r²SCAN predicts that GaPdHf in P-62c, #190 has an unsigned quadrupole coupling constant (QCC) of Ga of 15.4 MHz and a highest zero-field quadrupole resonance frequency of the Ga nuclei of 8.74 MHz.